Ag2B2SSe3 (space group C2), (001) surface, Ag-terminated, with Se beneath, from the bulk band edges; HSE06; E_vac − E_VBM 5.30 eV
RhSSn (space group P2_1/c), (010) surface, SnS-terminated, with Rh beneath, from the bulk band edges; HSE06; E_vac − E_CBM 4.54 eV
B4Br5La4 (space group C2/m), (001) surface, terminated by a half layer of Br, with Br and La beneath; r²SCAN+rVV10; surface energy per unit area 0.27 J m⁻²
HfO2 (space group Pca2_1), substitutional fluorine impurity at the oxygen site, site 4a at 0.13 0.43 0.36, in the growth that favours it most; r²SCAN with HSE06 band edges; formation energy in the +1 charge state with the Fermi level at the valence band maximum -4.39 eV; formation energy in the -1 charge state with the Fermi level at the valence band maximum 6.45 eV